{"compound": "wurtzite GaAs", "system": "+1.2% biaxial strain in the (0001) plane", "method": "Tersoff (force field)", "energy relative to the unstrained cell [meV/atom]": 2.703, "mean in-plane stress, positive in tension [GPa]": 1.583}
{"compound": "GeSi2N4", "space_group": "Cc", "system": "-2.25% biaxial strain in the (001) plane", "method": "DFT (PBEsol)", "volume [Å³ per atom]": 9.8}
{"compound": "monoclinic SnMoS₄", "space_group": "Cm, #8", "system": "-3% biaxial strain in the (100) plane", "method": "PBE+D3(BJ)", "volume [Å³ per atom]": 19.0}
{"compound": "1T-HfSe₂", "system": "+3% biaxial strain in the (0001) plane, other dimensions held", "method": "DFT-LDA", "electron effective mass [electron masses]": 0.50}